* LiTaO2F2 [P2_1/c]: r2SCAN effective mass of electrons along the crystallographic b axis 3.6 m_0, c-axis electron effective mass 5.7 m_0, electron effective mass m* parallel to the reciprocal axis a* 30 m_0
* Y2CoPtSi4 [Amm2]: r2SCAN principal EFG component V_zz at the Co site 1.09 ×10²¹ V/m², electric field gradient asymmetry η at the cobalt nucleus 0.86, absolute value of the nuclear quadrupole coupling constant of cobalt 11.1 MHz, highest Co NQR frequency 2.19 MHz
* ZrCuAl [P-62m]: r2SCAN elastic stiffness constant C11 220 GPa, elastic stiffness constant C12 78.9 GPa, elastic stiffness constant C13 99.6 GPa, elastic stiffness constant C33 195 GPa, elastic stiffness constant C44 110 GPa
* NiPd2O2(SeO4) [C2/c]: r2SCAN+U K/μ 2.05, longitudinal sound velocity 6.00 km s⁻¹, shear wave velocity 3.26 km s⁻¹, average speed of sound 3.64 km s⁻¹, θ_Debye 482 K, theoretical minimum κ_L 1.4 W/(m·K)
* MnPd7Sb2 [I4/mmm]: r2SCAN saturation magnetisation μ_0M_s 0.30 T, spin polarization of the density of states at the Fermi level 11 %
* YPd2Cu2Ag [Imm2]: r2SCAN nearest-neighbour spacing d(Cu–Cu) 2.49 Å, shortest Pd–Cu distance 2.55 Å, shortest Cu–Ag distance 2.87 Å, shortest Y–Pd distance 2.98 Å
* BaSr2PbBr8 [Pmmm]: r2SCAN+rVV10 shifted to the HSE06 gap direct absorption onset at α = 1 μm⁻¹ 4.68 eV, theoretical absorption onset energy minus bandgap 0.11 eV, direct absorption onset at α = 10 μm⁻¹ 4.91 eV, α_dir(589 nm) 0.00 per μm, photovoltaic efficiency limit of a 0.5 μm film from direct optical transitions 0.0 %
* Bi3AsO7 [C222_1]: HSE06 theoretical energy gap 2.93 eV